DFT results

sX-LDA predicts that GaAl5P5As (space group P3m1) (-3.6% biaxial strain in the (0001) plane) has a theoretical bandgap of 1.1 eV.

PBEsol gives IrAuS4 (space group P2/m) (+2.25% biaxial strain in the (001) plane) a theoretical bandgap of 0.4 eV.

HSE06 gives In5AlP6 (space group Pm) (on the lattice of In5AlAs6) a theoretical bandgap of 1.1 eV.

BEEF-vdW gives Mo3VSe3Te5 (space group P3m1) a theoretical bandgap of 0.0 eV.

HSE06 predicts that ordered Ba0.25Sr0.75O2 (space group Fmmm) has a theoretical bandgap of 4.2 eV.

r²SCAN+D3(BJ) gives AsO2 (space group C2/m) a theoretical bandgap of 2.8 eV.

HSE06 predicts that CdBe2S3 (space group Cc) has a theoretical bandgap of 4.0 eV.

r2SCAN gives C18H8N4Te2 (space group C2/m) (at 1 GPa) a theoretical bandgap of 0.0 eV.

revPBE0 gives R-Nb2O5 (space group C2/m) a theoretical bandgap of 4.6 eV. Experimentally, Nb2O5 (U3O8 type) has a band gap of 3.3 eV.

HSE06 gives Ir4Cu3Al (space group I4/mmm) a theoretical bandgap of 0.0 eV.

PBEsol predicts that In2CrO6 (space group I-42m) (on the lattice of In2MoO6) has a theoretical bandgap of 1.2 eV.

HSE06 predicts that GeBi2Te4 (space group R-3m) has a theoretical bandgap of 1.0 eV. In experiments on it, the band gap is 0.19 eV (trigonal).

HSE06+D3 predicts that C20H18 (space group C2) (+3.6% biaxial strain in the (001) plane, other dimensions held) has a theoretical bandgap of 4.1 eV.

r²SCAN+D3(BJ) predicts that WSnS4 (space group P-6m2) (remark: doubtful: the gap is so narrow that the bands may be crossed or inverted) has a theoretical bandgap of 0.1 eV.

RS-DDH predicts that C2H10N2O5 (space group P2_12_12) (+2.4% biaxial strain in the (100) plane, other dimensions held) has a theoretical bandgap of 7.6 eV.

LDA gives Rh3Ir5 (space group I-4m2) a theoretical bandgap of 0.0 eV.